Simulation summary

ordered Cd0.625Hg0.375Se0.75Te0.25 (#1) by r2SCAN → unit-cell parameter a 4.433 Å, unit-cell parameter b 9.858 Å, c lattice constant 11.71 Å